Calculated properties

Task: estimate the HSE06 hybrid DFT result for the (110) surface of Ti2WAl [P4/mmm] (6.8 Å film).
Answer: work function 4.72 eV

Q: What does HSE06 hybrid DFT give for an In3Ag(11-20) slab [P-6m2] (film 4.8 angstroms in thickness)?
A: The work function is 4.16 eV.

Task: estimate the HSE06 hybrid DFT result for a RuTi3(010) slab [Immm] (film 13.3 angstroms in thickness).
Answer: work function 4.60 eV

Q: What does HSE06 hybrid DFT give for a ZnRh2Y2(100) slab [C2/c] (film 19.1 angstroms in thickness)?
A: The work function is 3.33 eV.

Q: What does vdW-DF2 give for a MnCrVTi(110) slab [P4mm] (film 4.1 angstroms in thickness) (remark: doubtful: the cells may be in different spin or electronic states, so their differences needn't come from the stated change)?
A: The work function is 3.82 eV.

Q: What does TASK give for a BSi2As(110) slab [I-42d] (film 5.4 angstroms in thickness)?
A: The work function is 4.50 eV.

Task: estimate the DFT-LDA result for the (10-10) surface of Ti3N [R-3c] (5.9 Å film).
Answer: work function 3.21 eV

Task: estimate the GGA-PBEsol result for a Ga2Ta4C(100) slab [Pbam] (film 3.6 angstroms in thickness).
Answer: work function 4.16 eV

Q: What does HSEsol give for the (010) surface of Ru2CoNiGe4 [Cm] (7.5 Å film)?
A: The work function is 4.79 eV.

Task: estimate the HSE06 hybrid DFT result for the (101) surface of SrNi4Ga2 [I4/mcm] (13.1 Å film).
Answer: work function 3.30 eV

Task: estimate the DFT-LDA result for a WTa(110) slab [Fd-3m] (film 9.1 angstroms in thickness).
Answer: work function 4.56 eV

Q: What does r2SCAN+rVV10 give for the (111) surface of PdZn3 [Pm-3m] (4.4 Å film)?
A: The work function is 4.54 eV.